Calculated properties

We ran MACE-MPA-0 (machine-learned potential) on ZrAuCu (P-6m2) and found that its wavenumber of the lowest-lying optical phonon at the Brillouin zone centre (negative if imaginary) is 76.51 cm^-1.
We ran GGA-PBEsol on LaCaNaBr6 (#143) and found that its Voigt–Reuss–Hill shear modulus is 15.08 GPa, its E_VRH is 39.60 GPa, its elastic stiffness c11 is 51.41 GPa, its elastic stiffness c12 is 22.92 GPa and its elastic stiffness c13 is 30.19 GPa.